DFT results

compound  symmetry  method  number of 3d electrons per vanadium atom in filled states  DOS-weighted average of E − EF over occupied V 3d states [eV]  number of 2p electrons per carbon atom in filled states  DOS-weighted average of E − EF over occupied C 2p states [eV]  number of 2p electrons per nitrogen atom in filled states  DOS-weighted average of E − EF over occupied N 2p states [eV]
V₆CN₃  R3  r2SCAN  3.7  -2.79  3.3  -4.75  4.1  -6.33